According to PBEsol+D3(BJ), the (001) surface of CaMgS2 (Cmcm) (8.2 Å film) (remark: doubtful: it includes the strain energy of another functional's geometry) has a surface formation energy of 0.64 J/m2.
According to HSE, a (001)-oriented surface of PtSbAs (P213) (slab thickness = 6.2 Å) (remark: doubtful: it includes the strain energy of another functional's geometry) has a surface formation energy of 0.89 J/m2.
At the r²SCAN level, the (010) surface of CsRbPdSe2 (Imm2) (15.2 Å film) shows a surface formation energy of 0.42 J/m2.
At the GGA-PBEsol level, a (100)-oriented surface of Mg5Se4Te (I-4m2) (slab thickness = 8.6 Å) shows a surface formation energy of 0.46 J/m2.